Computed values

[rev-vdW-DF2] OH adlayer on the Ir(111) surface, 1.03 nm² of surface per periodic cell (remark: lies above a mixture of thinner and denser layers in rev-vdW-DF2): WF at 13.6 per nm² = 6.04 eV, Δq_Bader per adsorbate (mean, negative for electron gain) at 13.6 nm⁻² = -0.34 e
[DFT-r2SCAN] NiSi in Pnma, free-standing 3.07 nm thick (100) film, 48 atomic layers, both faces Si-terminated and cut 0.87 Å above the next Ni layer (remark: this method missed its lab check on elements' work functions): WF = 4.92 eV
[PBEsol on rescaled r2SCAN geometries] Al3Sc in Pm-3m, freestanding nanowire (growth direction [110], diameter 0.55 nm), 8 atoms per unit cell, composition Al6Sc2 (remark: this method missed its lab check on elements' work functions): WF = 3.48 eV
[PBEsol on rescaled r2SCAN geometries] RuAl in Pm-3m, freestanding nanowire (growth direction [100], diameter 1.84 nm), 60 atoms per unit cell, composition Al30Ru30 (remark: this method missed its lab check on elements' work functions): WF = 4.38 eV
[DFT-PBEsol] Pt in Fm-3m, freestanding (111) thin film (t = 2.26 nm), 10 ML thick (remark: this method missed its lab check on elements' work functions): WF = 5.84 eV
[rev-vdW-DF2] adsorbed layer of fluorine atoms on the Si termination of C49-TiSi2(021) (lattice constants a < c < b), 1.36 nm² of surface per periodic cell (remark: the surface itself rearranges): WF at 9.6 per nm² = 5.92 eV, Δq_Bader per adsorbate (mean, negative for electron gain) at 9.6 nm⁻² = -0.85 e, WF at 11.1 per nm² = 5.81 eV, Δq_Bader per adsorbate (mean, negative for electron gain) at 11.1 nm⁻² = -0.85 e
[r2SCAN+rVV10] initially unpassivated NiAl(110) with hydrogen adsorbed to an areal density of 1.1 atoms/nm², simulation cell with a 0.92 nm² cross-section parallel to the surface (remark: this method missed its lab check on level shifts): φ = 4.82 eV, ΔWF vs. unmodified surface = -0.06 eV
[rev-vdW-DF2] C adatom layer on CoSi2(110) terminated by both Co and Si atoms, 1.21 nm² of surface per periodic cell (remark: the surface itself rearranges; may be far too high, as forms that rebuild the surface were set aside): WF at 7.4 per nm² = 5.02 eV, Δq_Bader per adsorbate (mean, negative for electron gain) at 7.4 nm⁻² = -1.99 e, WF at 8.2 per nm² = 5.31 eV, Δq_Bader per adsorbate (mean, negative for electron gain) at 8.2 nm⁻² = -2.13 e
[r2SCAN+rVV10] one Al atom on free-standing graphene with a divacancy whose 4 rim atoms are replaced by N, where it lands, in a periodic sheet of 70 atoms: WF, atom side = 3.63 eV
[DFT-r2SCAN] IrSi in Pnma, free-standing 0.63 nm thick (001) film, 8 atomic layers, both faces Si-terminated and cut 0.89 Å above the next Ir layer (remark: this method missed its lab check on elements' work functions): WF = 5.01 eV
[r2SCAN+rVV10] pseudomorphic Ta on Al(110), 3 monolayers: work function (WF) = 3.98 eV, shortest distance between the first layer and substrate Al atoms = 2.80 Å, magnitude of the Hirshfeld spin population N↑ − N↓ per atom in the top layer = 0.43 Bohr magnetons, d-band center of the top layer relative to the Fermi level = 0.93 eV
[rev-vdW-DF2//r2SCAN+rVV10] Al(110) slab, initially bare, with Br surface coverage of 2.2 atoms per square nanometre, simulation cell with a 0.90 nm² cross-section parallel to the surface (remark: r2SCAN+rVV10 missed its lab check on level shifts): φ = 5.10 eV, ΔWF vs. unmodified surface = 0.84 eV
[rev-vdW-DF2] CHC-covered Al/Co-terminated CoAl(110), 0.91 nm² of surface per periodic cell: WF at 1.1 per nm² = 4.88 eV, Δq_Bader per adsorbate (mean, negative for electron gain) at 1.1 nm⁻² = -1.48 e, WF at 4.4 per nm² = 4.61 eV, Δq_Bader per adsorbate (mean, negative for electron gain) at 4.4 nm⁻² = -1.47 e, WF at 5.5 per nm² = 4.26 eV, Δq_Bader per adsorbate (mean, negative for electron gain) at 5.5 nm⁻² = -1.35 e
[RPBE//r2SCAN+rVV10] Ru(0001) slab, initially bare, with F surface coverage of 23.8 atoms per square nanometre, simulation cell with a 0.76 nm² cross-section parallel to the surface (remark: a rebuilt layer, which a real surface needn't reach; r2SCAN+rVV10 missed its lab check on level shifts): φ = 7.32 eV, ΔWF vs. unmodified surface = 2.53 eV
[RPBE on rescaled r2SCAN geometries] TaN in P-6m2, free-standing 0.46 nm diameter [10-10] nanowire, 8 atoms per repeat, as Ta4N4 (remark: this method missed its lab check on elements' work functions; partly reconstructed from the ideal cut; counted from a Fermi level inside its gap): WF = 3.95 eV
[rev-vdW-DF2] an adlayer of RhCp on Rh(211), 1.78 nm² cell: WF at 4.5 per nm² = 4.29 eV, Δq_Bader per adsorbate (mean, negative for electron gain) at 4.5 nm⁻² = -0.08 e
[r2SCAN+rVV10] pseudomorphic Os/Au(110), 3 atomic layers thick (remark: two layers have merged into one denser, buckled layer): work function (WF) = 4.96 eV, shortest distance between the first layer and substrate Au atoms = 2.77 Å, atoms-in-molecules (AIM) charge per atom of the first layer = 0.19 e, magnitude of the Hirshfeld spin population N↑ − N↓ per atom in the top layer = 0.00 Bohr magnetons, d-band center of the top layer relative to the Fermi level = -1.77 eV
[PBEsol on rescaled r2SCAN geometries] Au in Fm-3m, free-standing 1.86 nm thick (100) film, 9 atomic layers (remark: this method missed its lab check on elements' work functions): WF = 5.21 eV
[r2SCAN+rVV10] bare Mo(110), inhibitor layer of p-toluidine (bound by toluidine → C7H8N* + ½ H2), 1.54 nm² cell, 0.7 molecules per nm²: E_vac − E_F = 3.80 eV
[rev-vdW-DF2] SiF adlayer on Si-terminated MnP-type RhSi(011) (b < a < c), 1.58 nm² of surface per periodic cell: WF at 7.6 per nm² = 6.04 eV, Δq_Bader per adsorbate (mean, negative for electron gain) at 7.6 nm⁻² = 0.23 e, WF at 10.1 per nm² = 6.12 eV, Δq_Bader per adsorbate (mean, negative for electron gain) at 10.1 nm⁻² = 0.18 e
[DFT-r2SCAN] W in Im-3m, freestanding (110) thin film (t = 0.67 nm), thickness: 3 atomic layers, adsorbate: H (ordered, top side only), coverage: 7 atoms/nm² (remark: this method missed its lab check on elements' work functions): average work function of the top and bottom surfaces = 4.78 eV
[rev-vdW-DF2] Mo/N-terminated β-Mo2N(001) with an adsorbed layer of NH, 1.08 nm² of surface per periodic cell (remark: the surface itself rearranges): WF at 9.3 per nm² = 3.37 eV, Δq_Bader per adsorbate (mean, negative for electron gain) at 9.3 nm⁻² = -0.84 e, WF at 11.1 per nm² = 3.46 eV, Δq_Bader per adsorbate (mean, negative for electron gain) at 11.1 nm⁻² = -0.79 e
[rev-vdW-DF2] an adlayer of atomic H on Si/Ti-terminated Ti5Si3(0001), 1.44 nm² cell (remark: lies above a mixture of thinner and denser layers in rev-vdW-DF2; the program warned about an electronic state): WF at 10.4 per nm² = 4.33 eV, Δq_Bader per adsorbate (mean, negative for electron gain) at 10.4 nm⁻² = -0.62 e, WF at 16.7 per nm² = 4.54 eV, Δq_Bader per adsorbate (mean, negative for electron gain) at 16.7 nm⁻² = -0.60 e
[rev-vdW-DF2//r2SCAN+rVV10] initially bare Cu(100), after adsorbing 11.8 I per nm², 1.01 nm² cell (remark: a rebuilt layer, which a real surface needn't reach; r2SCAN+rVV10 missed its lab check on level shifts): φ = 5.80 eV, ΔWF vs. unmodified surface = 1.04 eV